Computed values

monoclinic Sr4O2I3Br (Cm) by r2SCAN+D3(BJ) (remark: doubtful) -> harmonic mean of the directional hole effective masses 1.226 m0
orthorhombic K2SnBrI3 (Immm) by HLE16 -> harmonic mean of the directional hole effective masses 0.233 m0